formula, system, functional, remark, valence band maximum relative to the vacuum above (at K) [eV], share of the valence band maximum on layer 1 from the bottom [%], share of the valence band maximum on layer 2 from the bottom [%], conduction band minimum relative to the vacuum above (at 0.60 of the way from Γ to K) [eV], share of the conduction band minimum on layer 1 from the bottom [%], share of the conduction band minimum on layer 2 from the bottom [%]
antiparallel bilayer of H-MoTe2 in AbA BaB stacking, "stacking listed bottom to top, anions in uppercase", rev-vdW-DF2 with spin-orbit coupling, not checked against measurements, -4.960, 50, 50, -4.052, 50, 50